## K2H2TeS in Cm
GAM results
remark: doubtful
energy relative to the composition-weighted average of KHTe and KHS in their P1 forms: 10.49 meV atom⁻¹